{"formula": "alpha-cristobalite SiO2 (101) surface carrying 4.9 × 10¹⁴ single silanols/cm²", "case": "band of the Si-O stretch of OH bonded to Si (mixed with the bend of OH bonded to Si; motion of the slab's own bonds; 6 modes per cell) at the reacting site before the step O-H* + HfCp(NMe2)3 → O-Hf(C5H5)(NMe2)2* + HNMe2, 1.6 nm² supercell", "xc": "DFT-PBEsol", "remark": "not checked against measurements; rough, from few k-points", "infrared intensity (per cell, summed over both in-plane directions) [km/mol]": 790}
{"formula": "otherwise H-covered Si(110)", "case": "band of the rock of CH3 bonded to Ga (mixed with the bend of SiH bonded to three Si; the 3rd highest in wavenumber of 3 such; one mode per cell) at the reacting site after the step Ga(CH3)3(g) → Ga(CH3)2* + CH3* (at two bonded surface atoms (bare Si and bare Si)), 1.3 nm² cell", "xc": "r2SCAN+rVV10", "remark": "not checked against measurements; the product may have lower forms", "infrared intensity (per cell, field normal to the surface) [km/mol]": 0.1}